Computed values

HfO2 (space group Pca21), Sc on Hf's site next to interstitial H, charge -2, C1 symmetry
functional: r²SCAN
average distance between the defect H atom and 2 neighboring Hf atoms: 1.964 Å
total spin magnetic moment: 0 μB

amorphous phase of InGaZnO4 (270 K/ps quench), O atom (neighbours Ga at 1.90 Å (which has 4 O), Zn at 1.97 Å (4 O), In at 2.24 Å (5 O), In at 2.28 Å (6 O)), defect-free, quenched sample 8, 1 eV broadening, energy scale calibrated to ZnO's measured peak
functional: r²SCAN with a full core hole
remark: such values missed their lab check; a learned potential made the glass
O K-edge XANES onset energy at σ = 0.25 Mb: 532.53 eV
O K-edge absorption centroid position in the 528–548 eV window: 538.17 eV
O K-edge XAS peak position (1st of 2 peaks): 534.8 eV
absorption peak position E_peak at the O K edge (peak 2 of 2): 537.9 eV